Q: What does BEEF-vdW on rescaled rev-vdW-DF2 geometries give for W in place of one Sc atom 0.2 Å below the Al/Sc-terminated Al3Sc(111) surface (remark: the same calculation in rev-vdW-DF2 missed its lab check on pure metals)?
A: The substitutional energy of W at the Sc site (μ_W and μ_Sc from the pure solids) is 1.18 eV and the energy of the impurity at this site relative to the same kind of site 4.9 Å deep (negative means more stable here) is -0.73 eV.

Task: estimate the RPBE on rescaled rev-vdW-DF2 geometries result for substitutional I at the Ni site 4.0 Å below the Ni/Si-terminated NiSi(111) surface (b < a < c setting) (remark: the same calculation in rev-vdW-DF2 missed its lab check on pure metals; metastable, as a structure with a displaced host atom lies over 1 eV lower).
Answer: substitutional defect formation energy E$_{f}$ (I source: gaseous HI − ½ H$_{2}$, Ni sink: ferromagnetic solid Ni) 6.30 eV

Q: What does r2SCAN+rVV10 on rescaled rev-vdW-DF2 geometries give for a single Al dopant replacing a host atom 4.6 Å under the Ru(10-10) surface (remark: the same calculation in rev-vdW-DF2 missed its lab check on pure metals)?
A: The substitutional energy of Al at the Ru site (μ_Al and μ_Ru from the pure solids) is -0.66 eV.

Q: What does r2SCAN+rVV10 on rescaled rev-vdW-DF2 geometries give for substitutional F at the Mo site 0.6 Å below the Si-terminated Mo$_{3}$Si(110) surface (F does not stay on-site when relaxed) (remark: the same calculation in rev-vdW-DF2 missed its lab check on pure metals; metastable, as the impurity lies lower away from the site)?
A: The F_Mo defect formation energy with chemical potentials fixed by gas-phase HF minus ½ H$_{2}$ for F and the elemental solid for Mo is 1.63 eV and the energy of the impurity at this site relative to the same kind of site 4.1 Å deep (negative means more stable here) is -1.86 eV.

Task: estimate the RPBE on rescaled rev-vdW-DF2 geometries result for Mg in place of one Si atom 2.5 Å below the Si-terminated tetragonal MoSi2(112) surface (remark: the same calculation in rev-vdW-DF2 missed its lab check on pure metals).
Answer: substitutional energy of Mg at the Si site (μ_Mg and μ_Si from the pure solids) 1.46 eV and energy of the impurity at this site relative to the same kind of site 4.4 Å deep (negative means more stable here) -0.01 eV

Q: What does RPBE on rescaled rev-vdW-DF2 geometries give for Mo in place of one Cu atom 2.5 Å below the Cu(110) surface (remark: the same calculation in rev-vdW-DF2 missed its lab check on pure metals)?
A: The substitutional energy of Mo at the Cu site (μ_Mo and μ_Cu from the pure solids) is 1.69 eV and the energy of the impurity at this site relative to the same kind of site 3.7 Å deep (negative means more stable here) is -0.03 eV.

Task: estimate the r2SCAN+rVV10 on rescaled rev-vdW-DF2 geometries result for Ag in place of one Ti atom 4.7 Å below the Si-terminated C54-TiSi2(111) surface (axes a < b < c) (remark: the same calculation in rev-vdW-DF2 missed its lab check on pure metals; the clean surface is partly reconstructed).
Answer: substitutional energy of Ag at the Ti site (μ_Ag and μ_Ti from the pure solids) 3.74 eV

Task: estimate the rev-vdW-DF2 result for a single Ge dopant replacing a host atom 4.6 Å under the Mo(100) surface (remark: this method missed its lab check on pure metals).
Answer: substitutional energy of Ge at the Mo site (μ_Ge and μ_Mo from the pure solids) 0.43 eV

Task: estimate the rev-vdW-DF2 result for Ti in place of one Co atom 0.2 Å below the Al/Co-terminated CoAl(110) surface (remark: this method missed its lab check on pure metals).
Answer: Ti_Co defect formation energy (μ_Ti from solid Ti, μ_Co from ferromagnetic bulk Co) 0.54 eV and energy of the impurity at this site relative to the same kind of site 4.1 Å deep (negative means more stable here) -1.11 eV

Q: What does RPBE on rescaled rev-vdW-DF2 geometries give for substitutional Mg at the Co site 0.7 Å below the Si-terminated CoSi$_{2}$(111) surface (Mg does not stay on-site when relaxed) (remark: the same calculation in rev-vdW-DF2 missed its lab check on pure metals; the thin clean slab is slightly more stable with its upper planes slid)?
A: The Mg_Co defect formation energy (μ_Mg from solid Mg, μ_Co from ferromagnetic bulk Co) is 1.29 eV.

Task: estimate the BEEF-vdW on rescaled rev-vdW-DF2 geometries result for a single In_Rh defect on a site 4.5 Å under the stepped (211) surface of Rh (remark: the same calculation in rev-vdW-DF2 missed its lab check on pure metals).
Answer: formation energy of substitutional In at the Rh site relative to InH$_{3}$(g) − 3/2 H$_{2}$(g) and Rh(s) -2.17 eV

Q: What does BEEF-vdW on rescaled rev-vdW-DF2 geometries give for a stepped Ir(211) slab with one In-for-Ir substitution in its topmost atomic plane (remark: the same calculation in rev-vdW-DF2 missed its lab check on pure metals)?
A: The formation energy of substitutional In at the Ir site relative to InH$_{3}$(g) − 3/2 H$_{2}$(g) and Ir(s) is -3.86 eV and the energy of the impurity at this site relative to the same kind of site 4.6 Å deep (negative means more stable here) is -2.65 eV.

Q: What does RPBE on rescaled rev-vdW-DF2 geometries give for In in place of one Co atom 3.0 Å below the Co/Si-terminated CoSi(100) surface (remark: the same calculation in rev-vdW-DF2 missed its lab check on pure metals; the clean slab may be magnetic; metastable, as a structure with a displaced host atom lies over 1 eV lower)?
A: The energy to replace one cobalt atom with indium, referred to gaseous InH$_{3}$ less 3/2 H$_{2}$ and to ferromagnetic solid cobalt is 1.98 eV.

Task: estimate the r2SCAN+rVV10 on rescaled rev-vdW-DF2 geometries result for a single Ge dopant replacing a host atom 3.9 Å under the Pd(100) surface (remark: the same calculation in rev-vdW-DF2 missed its lab check on pure metals).
Answer: substitutional energy of Ge at the Pd site (μ_Ge and μ_Pd from the pure solids) -1.79 eV

Task: estimate the r2SCAN meta-GGA result for Cu on Ta's site in amorphous Ta36Si14N50 (mean over sites) (remark: not checked against measurements; a learned potential made the glass; the glass settled further at some sites; only 1 site gave a value).
Answer: substitution energy relative to bulk Cu and bulk Ta 1.51 eV

Q: What does r2SCAN+rVV10 on rescaled rev-vdW-DF2 geometries give for the P_W defect 1.2 Å beneath the Si-terminated surface of tetragonal WSi$_{2}$(112) (P does not stay on-site when relaxed) (remark: the same calculation in rev-vdW-DF2 missed its lab check on pure metals)?
A: The formation energy of substitutional P at the W site relative to PH$_{3}$(g) − 3/2 H$_{2}$(g) and W(s) is 1.81 eV and the energy of the impurity at this site relative to the same kind of site 5.1 Å deep (negative means more stable here) is -2.60 eV.